Computed values

r2SCAN meta-GGA predicts that Cd2MgSe3 (#44) has a calculated Eg of 1.7 eV.
r2SCAN meta-GGA gives MgFeIr (Imma) a calculated Eg of 0.0 eV.
HSE06 hybrid DFT predicts that InAg2BO4 (#82) has a calculated Eg of 1.4 eV.
an optimally tuned hybrid with spin-orbit coupling gives orthorhombic Bi2SiO5 (#36) a calculated Eg of 4.4 eV.
r²SCANh gives FeK2O4 (#62) a calculated Eg of 3.0 eV.
r2SCAN meta-GGA predicts that V3BaO8 (#8) has a calculated Eg of 0.5 eV.
HSE06 hybrid DFT predicts that Mn3PaO6 (P1) has a calculated Eg of 2.4 eV.
HSE06 hybrid DFT gives elpasolite InLiK2F6 a calculated Eg of 7.9 eV.